Simulation summary

With DD-PBE0 on HSE06 geometries, we obtain for La on Hf's site next to Ti on Hf's site in HfZrO4 [Pc] (polar orthorhombic phase, Hf and Zr in alternate (001) planes, charge 0, spin 1/2, about C1 symmetry, nucleus: Ti with 7 O at 1.86 to 2.40 Å, part of the defect, 2.16 Å from the atom with the most spin) (remark: transition-metal guests' couplings missed their lab check; a lower, rearranged state exists; the orbital term is left out, and may be large) a ⁴⁷Ti anisotropic hyperfine coupling b (A∥ = a + 2b) of 0.21 MHz. With PBEsol on HSE06 geometries, we obtain for Pt on Ti's site in rutile TiO2 [P42/mnm] (charge -1, spin 1/2, about D2h symmetry, nucleus: Ti with 6 O at 1.91 to 2.01 Å, 2.95 Å from the atom with the most spin, mean of 2 alike) (remark: hardly checked against measurements for such a metal; the orbital term is left out, and may be large) a ⁴⁷Ti anisotropic hyperfine coupling b (A∥ = a + 2b) of -0.49 MHz. Calculations on the Zr-Ti pair (Zr_Al–Ti_Al) in wurtzite aluminium nitride (charge +1, spin 1/2, about Cs symmetry, nucleus: Ti with 4 N at 1.94 to 2.07 Å, part of the defect and with the most spin) with DD-PBE0 on HSE06 geometries (remark: transition-metal guests' couplings missed their lab check; the orbital term is left out, and may be large) yield a ⁴⁷Ti anisotropic hyperfine coupling b (A∥ = a + 2b) of 14.2 MHz. Calculations on the Ti-P pair (Ti_Hf–P_Si) in hafnon (hafnium(IV) silicate) (charge -3, spin 1, about C1 symmetry, nucleus: Ti with 7 O at 2.10 to 2.44 Å, part of the defect and with the most spin) with DD-PBE0 on HSE06 geometries (remark: transition-metal guests' couplings missed their lab check; the orbital term is left out, and may be large) yield a ⁴⁷Ti anisotropic hyperfine coupling b (A∥ = a + 2b) of -4.73 MHz. With DD-PBE0 on HSE06 geometries, we obtain for In on Hf's site next to Ti on Hf's site in monoclinic HfO2 [P21/c] (charge 0, spin 1/2, about C1 symmetry, nucleus: Ti with 7 O at 1.89 to 2.27 Å, part of the defect, 2.05 Å from the atom with the most spin) (remark: transition-metal guests' couplings missed their lab check; a lower, rearranged state exists; the orbital term is left out, and may be large) a ⁴⁷Ti anisotropic hyperfine coupling b (A∥ = a + 2b) of -0.25 MHz. With r²SCAN on HSE06 geometries, we obtain for an interstitial Ti atom in diamond-cubic germanium (at the measured lattice, charge +1, spin 3/2, about Td symmetry, nucleus: Ti with 10 Ge at 2.57 to 2.88 Å, part of the defect and with the most spin) (remark: transition-metal guests' couplings missed their lab check; the orbital term is left out, and may be large; in a test radical the isotropic part was over 25% off the all-electron value) a ⁴⁷Ti anisotropic hyperfine coupling b (A∥ = a + 2b) of 0.00 MHz.